Calculated properties

[LDA on r2SCAN geometries] Zr (P63/mmc), I1 stacking fault on (0001), under 3% tensile strain along the plane's normal, counting the work against that constant stress (remark: not checked against measurements): fault energy = 145 mJ/m²
[PBEsol on r2SCAN geometries] AlSb (F-43m), intrinsic stacking fault (ISF) on (111), 10×10²⁰ e⁻/cm³ in the conduction band (remark: not checked against measurements): fault energy = 14.4 mJ/m²